SrCdSnSe4 in Ama2 / r²SCAN+rVV10 / volume: 29 Å³/atom
orthorhombic ZrUO5 in No. 63 / r²SCAN+rVV10 / volume: 14 Å³/atom